First-principles data

formula & symmetry & method & remark & result \\
\hline
Pd9Mg2Ca & R-3 & r2SCAN meta-GGA & - & net spin moment 0.0 μB per atom \\
TiLuO3 perovskite & - & r2SCAN meta-GGA & - & crystallographic density D_x 8.03 g/cm³; formation energy with respect to competing phases 24 meV/atom; E_coh 6.97 eV atom⁻¹ \\
MoO3 (11-20) & P63/m & r2SCAN+U+rVV10 & - & surface energy per unit area 0.4 J m⁻² \\
Au3Zr6C4 & P63/mmc & r2SCAN meta-GGA & the magnetic order is undecided & largest local moment 0.07 Bohr magnetons \\
WHg3O5 & P3m1 & G0W0 with spin-orbit coupling & - & calculated band-gap energy 2.3 eV \\
In10Sc19Rb4 & P-3m1 & r2SCAN+rVV10 & - & volume per atom 31 A^3/atom \\
PdBaLi & P4/nmm & r2SCAN meta-GGA & - & crystallographic density D_x 5.31 g/cm³; formation energy with respect to competing phases 5 meV/atom; E_coh 2.97 eV atom⁻¹; density of states at the Fermi level 0.46 per eV per atom \\
L12 Cu3Pd & Pm-3m & r2SCAN meta-GGA & - & shear elastic modulus 53 GPa; Young modulus 145 GPa \\
Ga4Au2Ru2Cs & I4/mmm & r2SCAN+rVV10 & - & ΔE_f -0.2 eV atom⁻¹ \\
Pt2GeSi & P21 & r2SCAN meta-GGA & - & volume per atom 17 A^3/atom \\
Ta4CdCa3O14 & R-3m & r2SCAN meta-GGA & - & net spin moment 0.0 μB per atom \\
Ag2PdSe & Cmcm & r2SCAN, harmonic & - & min ω_opt(Γ) (r2SCAN, < 0 if imaginary) -31 1/cm; ω_max(Γ) (r2SCAN, no LO-TO splitting) 241 1/cm; minimum r2SCAN phonon frequency at cell-doubling zone-boundary points (negative if imaginary) -30 1/cm; frequency of the leading phonon instability in r²SCAN (negative, 0 if no mode is unstable) -31 1/cm; r²SCAN maximum phonon frequency ω_max 242 1/cm \\
MoVAlO7 & P-1 & r2SCAN meta-GGA & - & calculated minimum direct energy gap 3.35 eV \\
AlSc5N6 & C2/m & r2SCAN meta-GGA & - & bulk modulus K 219 GPa \\
RuPb14KO16 (1 0 3) & P4mm & r2SCAN+rVV10 & - & surface energy per unit area 0.4 J m⁻² \\
PdCs8I6 (2 1 1) & I4/mmm & r2SCAN+rVV10 & - & surface energy per unit area 0.2 J m⁻² \\